{"formula": "trigonal NbSiC2", "sg": "P3m1, No. 156", "case": "ε = +2% along [11-20], all other strain components zero", "xc": "PBEsol", "mean nearest-neighbour (NN) spacing [Å]": 1.971, "shortest C nearest-neighbour distance [Å]": 1.904, "longest C–neighbour distance in the first coordination sphere [Å]": 2.172}
{"formula": "trigonal YAlGaN3", "sg": "P3m1, No. 156", "case": "at the lattice parameters of YScGaN3", "xc": "LDA", "mean nearest-neighbour (NN) spacing [Å]": 2.203, "mean distance d_avg of the 6 nearest atoms from the Al site [Å]": 2.175}
{"formula": "monoclinic PdAs2", "sg": "C2/c, No. 15", "case": "at the lattice parameters of PdP2", "xc": "PBEsol", "mean nearest-neighbour (NN) spacing [Å]": 2.291, "mean distance d_avg of the 4 nearest atoms from the As site [Å]": 2.319}
{"formula": "Hf2Ti2S4TeSe3", "case": "2D form, uniaxial strain of +1.5% parallel to the shortest primitive vector, no Poisson relaxation", "xc": "r2SCAN", "mean nearest-neighbour (NN) spacing [Å]": 2.509, "thickness t measured between outermost atomic centres [Å]": 3.370, "shortest Ti nearest-neighbour distance [Å]": 2.420, "longest Ti–neighbour distance in the first coordination sphere [Å]": 2.767}
{"formula": "monoclinic LaCN2Cl", "sg": "P21/m, No. 11", "case": "+4.5% biaxial strain in (001), no Poisson relaxation", "xc": "PBEsol", "mean nearest-neighbour (NN) spacing [Å]": 1.865, "shortest La nearest-neighbour distance [Å]": 2.567, "longest La–neighbour distance in the first coordination sphere [Å]": 2.742}
{"formula": "cubic K2TaNbO6", "sg": "Fm-3m, No. 225", "case": "-2.4% biaxial strain in (001), no Poisson relaxation", "xc": "PBE", "mean nearest-neighbour (NN) spacing [Å]": 2.133, "shortest K nearest-neighbour distance [Å]": 2.777, "longest K–neighbour distance in the first coordination sphere [Å]": 2.811}
{"formula": "tetragonal Cu2TlTe2", "sg": "I4/mmm, No. 139", "case": "at the lattice parameters of Cu2TlSe2", "xc": "PBEsol", "mean nearest-neighbour (NN) spacing [Å]": 2.685, "mean distance d_avg of the 4 nearest atoms from the Te site [Å]": 2.548}
{"formula": "LaMnSi2", "sg": "Cmcm", "case": "+2% biaxial strain in the (010) plane, other dimensions held", "xc": "PBEsol", "mean nearest-neighbour (NN) spacing [Å]": 2.571, "shortest Mn nearest-neighbour distance [Å]": 2.366, "longest Mn–neighbour distance in the first coordination sphere [Å]": 2.411}